[GGA-PBE] rhenium cobalt phosphide (ReCoP) (No. 62): electronic density of states near the Fermi level (within about 0.4 eV) = 0.815 states/eV per atom
[revPBE] CoCu2 (I4/mmm), (110) surface, 6.9 Å film: electronic density of states near the Fermi level (within about 0.2 eV) = 0.816 states/eV per atom, spin polarisation near the Fermi level = -69.48 %, maximum local spin moment = 1.812 Bohr magnetons